Computed values

| crystal | space group | method | CBM effective mass [m_0] |
|---|---|---|---|
| PdRb2S2 | Cmc2_1 | vdW-DF-C09 | 0.81 |